DFT results

compound	case	method	remark	total energy relative to the perovskite end members (0.875 CaTiO₃ + 0.125 SrZrO₃) [meV per formula unit]
CaTiO₃-based perovskite alloy with 1 Sr on the Ca sublattice and 1 Zr on the Ti sublattice per 8 formula units	one quasi-random cell, stress-free	r2SCAN+rVV10	not checked against measurements; the perovskite cell's tilts and polarity may come from its cation order	64.7